First-principles data

We ran r2SCAN molecular dynamics on the recoil ejection of HfF2 from the surface of m-HfO<sub>2</sub>(-111) surface, modified from bare by replacing O with 2 F (10.7 nm⁻²) (kick along the outward normal to the group HfF2 as a whole, which has 4 Hf-F bonds to the surface and whose Hf lies 1.63 Å below the highest atom, 1.31 nm² cell at 0 K, one trajectory after a recoil of 10.88 eV, the departing fragment being the kicked atoms with any ligands that hung on them, less any that have broken away) (remark: may be off, as the trajectory didn't conserve energy well) and found that its normal kinetic energy of the departing fragment at 179.97 fs is 2.63 eV.